Calculated properties

MACE-MPA-0 (machine-learned potential) run on Ag2 Au1 Sr1 [R3m, rhombohedral] finished: lowest optical phonon frequency at Γ (imaginary shown as negative) = 44.29 cm^-1
HSE run on S3 Te1 Zn4 [R3m, rhombohedral], -4.5% axial strain along [0001] at fixed cross-section finished: lowest optical phonon frequency at Γ (imaginary shown as negative) = 39.27 cm^-1
GGA-PBEsol run on Zr3N2 [R-3m], +1.2% uniaxial strain along [1-100] finished: lowest optical phonon frequency at Γ (imaginary shown as negative) = 90.22 cm^-1
MACE-MPA-0 (machine-learned potential) run on Nb3MoRu2 [P4/mmm] finished: lowest optical phonon frequency at Γ (imaginary shown as negative) = 82.57 cm^-1
PET-OMAD-S (machine-learned potential) run on Ag1 Cu1 In1 Zn1 [F-43m, cubic] finished: lowest optical phonon frequency at Γ (imaginary shown as negative) = 87.78 cm^-1
GGA-PBEsol run on Al1 As1 B3 P3 [Amm2, orthorhombic] finished: lowest optical phonon frequency at Γ (imaginary shown as negative) = 54.50 cm^-1
PET-MAD-S 1.6 (machine-learned potential) run on Cd1 Se1 Te4 Zn4 [R3m, rhombohedral], (10-10) in-plane biaxial strain of +2.4%, no out-of-plane cell relaxation finished: lowest optical phonon frequency at Γ (imaginary shown as negative) = 27.67 cm^-1
GGA-PBEsol run on Co1 Ni2 Pt1 [P4/mmm, tetragonal] finished: lowest optical phonon frequency at Γ (imaginary shown as negative) = 146.4 cm^-1
HSE12s run on Ag1 Ni3 Ru2 [P4/mmm, tetragonal] finished: lowest optical phonon frequency at Γ (imaginary shown as negative) = 84.18 cm^-1
GGA-PBEsol run on C1 Ge2 Si1 Sn4 [Amm2, orthorhombic], +1.6% axial strain along [100] at fixed cross-section finished: lowest optical phonon frequency at Γ (imaginary shown as negative) = 40.06 cm^-1
r²SCAN+D3(BJ) run on S5 Se3 W4 [P3m1, trigonal], P = 1 GPa finished: lowest optical phonon frequency at Γ (imaginary shown as negative) = 18.92 cm^-1
r²SCAN run on Hf4 Nb3 [I4/mmm, tetragonal] finished: lowest optical phonon frequency at Γ (imaginary shown as negative) = 45.72 cm^-1
r²SCAN run on Au2 Hf1 Ti1 [P4mm, tetragonal] finished: lowest optical phonon frequency at Γ (imaginary shown as negative) = 96.21 cm^-1
BLYP+D3 run on α-O, P = 6 GPa finished: lowest optical phonon frequency at Γ (imaginary shown as negative) = 45.94 cm^-1
r²SCAN run on Ge3 O8 Sn1 [Immm, orthorhombic] finished: lowest optical phonon frequency at Γ (imaginary shown as negative) = 133.6 cm^-1, orientation-averaged phonon thermal conductivity at 300 K = 22.73 W/m·K, isotropic average of the lattice thermal conductivity tensor at 300 K in the absence of isotopic disorder = 23.59 W/m·K
GGA-PBEsol run on Ag2 Ga1 In1 Se1 Te3 [P1, triclinic], P = 6 GPa (remark: doubtful: this method may have relaxed the cell to another structure than the given one) finished: lowest optical phonon frequency at Γ (imaginary shown as negative) = 23.69 cm^-1